Simulation summary

At the ωB97M-V/SMD//B3LYP-D4 with no outer waters level, [SnF3(OH)2(H2O)]⁻ in aqueous solution (S = 0 state in an octahedral environment) shows a HOMO eigenvalue of -10.979 eV, an E_LUMO (possibly a diffuse state) of 0.341 eV, a continuum-model energy of solvation of -327.3 kJ/mol and an electric dipole moment with respect to the center of mass of 10.12 D.
At the ωB97X-D3(BJ) level, the TS of the ligand exchange NbI5(g) + SiH2Cl2(g) → NbClI4(g) + SiH2ClI(g) (along the singlet reaction coordinate) shows a Si···I separation in the nascent bond of 2.72 Å and a Mayer's bond order for the nascent silicon-iodine bond of 0.64.